Q: What does r²SCAN+rVV10 give for a (0001) slab of Au-Cu compound Au2Cu3 (R-3m) (t_film = 7.1 Å) (remark: doubtful)?
A: The density of states within about 0.2 eV of the Fermi energy is 0.211 states/eV per atom.

Q: What does PBEsol give for the Ta-Pt-Ni compound TaPt3Ni (C2/c)?
A: The bulk modulus K is 277 GPa.

Task: estimate the HISS+SOC result for the rhodium tin telluride RhSnTe (P2_1/c).
Answer: theoretical E_g (direct) 0.694 eV

Task: estimate the r2SCAN result for the Pt-Cu-Al compound Pt4Cu2Al9 (P3m1).
Answer: density of states within about 0.4 eV of the Fermi energy 0.185 states/eV per atom

Q: What does r²SCAN+D3(BJ)-ATM give for the strontium copper bismuth antimonide Sr4Cu4BiSb3 (Imm2)?
A: The enthalpy of formation is -0.79 eV atom⁻¹.

Task: estimate the LDA result for a (110)-oriented slab of zirconium telluride ZrTe (thickness ≈ 10 Å).
Answer: theoretical bandgap 0.00 eV

Task: estimate the HSE06 result for a (10-10) slab of Nb-Cu-Al compound Nb2CuAl3 (P6_3/mmc) (t_film = 4.4 Å) (remark: doubtful: the k-mesh, or the interpolation on it, may be too coarse).
Answer: vacuum work function 4.20 eV

Q: What does PET-OMat-S (machine-learned potential) give for the Zn(Al) defect (site 2 of 2) in indium aluminum oxide InAlO3 (R3) (1 in every 8 substituted)?
A: The substitution energy E_sub is 4.94 eV.

Q: What does MS-B86bl give for Au4KRbCs6P4 (Cm)?
A: The effective mass of electrons is 0.46 m_0.

Task: estimate the r²SCAN+D3(BJ) result for NbSnSe4 (C2/m).
Answer: average layer-to-layer distance 6.019 Å

Q: What does MS-B86bl give for Ti substituting for Zr in CaY2ZrP4 (P2/m) (1 in 4)?
A: The density of states within about 0.4 eV of the Fermi energy is 0.154 states/eV per atom.

Task: estimate the r2SCAN result for the Pt(Pd) defect in La-Pd-Ga compound LaPdGa (P-6m2) (doped with 8.33% platinum).
Answer: density of states within about 0.4 eV of the Fermi energy 0.704 states/eV per atom

Q: What does BLYP give for the P(C) defect (next to 2 Hf and 4 V) in hafnium vanadium carbide Hf2VC3 (I4/mmm) (1 in every 15 substituted)?
A: The density of states within about 0.4 eV of the Fermi energy is 0.334 states/eV per atom.

Q: What does r2SCAN give for the (001) surface of K2Ag2GeS4 (Fddd) (15.5 Å film)?
A: The electron affinity χ is 2.68 eV.

Q: What does HSE06 give for the Mg(Hg) defect in Zn2HgS2Se (P3m1) (1 in every 4 substituted) (remark: doubtful: it includes the strain energy of another functional's geometry)?
A: The substitution energy E_sub is -2.76 eV.

Q: What does vdW-DF3-opt2 give for a (110) slab of Sc-Hf-Ir-Cu compound ScHfIrCu (F-43m) (t_film = 6.8 Å)?
A: The vacuum work function is 4.05 eV.

Q: What does r2SCAN give for the Mg(Nb) defect in Cr3Si-type Nb3Si (1 in every 24 substituted)?
A: The a-axis lattice constant is 5.105 Å, the ⟨d⟩ from the doped site to its 14 NNs is 3.008 Å and the relative variation of the volume per atom is 0.394 %.

Task: estimate the HSE06 result for Ca4H6BrCl (C2/m) (remark: doubtful: it includes the strain energy of another functional's geometry).
Answer: E_mix (ref. Ca2H3Br and Ca2H3Cl, both P-3m1) 2.730 meV/atom

Task: estimate the r2SCAN result for Ga3AlP3As (Pm).
Answer: a-axis lattice constant 6.401 Å, unit-cell parameter b 3.885 Å and cell length c 6.729 Å

Q: What does SG4 give for a (100) slab of lanthanum ruthenium iridium boride LaRuIrB2 (I-4m2) (t_film = 3.9 Å)?
A: The vacuum work function is 4.56 eV.

Task: estimate the optB88-vdW result for As substituting for Ge (site 1 of 3) in La2Pt3HfGe4 (C222) (1 in 12).
Answer: density of states within about 0.4 eV of the Fermi energy 0.385 states/eV per atom

Q: What does vdW-DF3-opt1 give for a (10-11) slab of Mo-Pd compound MoPd4 (R-3m) (t_film = 9.5 Å)?
A: The theoretical bandgap is 0.00 eV.

Task: estimate the r2SCAN result for a (101) slab of Au-Cu compound Au4Cu (I4/mmm) (t_film = 5.7 Å).
Answer: vacuum work function 4.98 eV

Task: estimate the rev-vdW-DF2 result for the (111) surface of WMo (Fd-3m) (14.5 Å film).
Answer: density of states within about 0.2 eV of the Fermi energy 0.526 states/eV per atom

Q: What does r2SCAN give for W3CrAg2Sc2O16 (P-4m2)?
A: The theoretical bandgap is 1.49 eV.

Q: What does r²SCAN+rVV10 give for the N(i)^0 defect in Ta-Fe-Pt compound TaFePt14 (P4/mmm) (pure-element reservoirs, 32-atom supercell) (remark: doubtful: it includes the strain energy of another functional's geometry)?
A: The defect formation energy is 2.44 eV.

Q: What does r2SCAN give for the palladium selenide Pd3Se (Cmcm)?
A: The mean atomic volume is 16.7 Å3/atom.

Task: estimate the SCAN0 result for the Sn(Sb) defect in Ca3SbBr3 (Pm-3m) (1 in every 4 substituted).
Answer: theoretical largest gap near E_F 2.341 eV and theoretical energy of the lowest unoccupied state relative to the highest occupied state 0.000 eV

Task: estimate the PBEsol result for a (11-20) slab of barium yttrium platinum phosphide BaYPt2P2 (P-3m1) (t_film = 10.3 Å).
Answer: specific surface energy 1.24 J/m^2

Q: What does PET-OMat-S (machine-learned potential) give for the V(Br)^0 defect in RuCs2Cl5Br (I4mm) (pure-element reservoirs, 36-atom supercell)?
A: The defect formation energy is 1.32 eV.

Task: estimate the OFR2 result for a (111) slab of Rh-Ga compound Rh3Ga (Pm-3m) (t_film = 10.9 Å) (remark: doubtful: it includes the strain energy of another functional's geometry).
Answer: specific surface energy 1.70 J/m^2

Q: What does PBEsol give for Hf3CP (Cmcm)?
A: The enthalpy of formation is -1.11 eV atom⁻¹.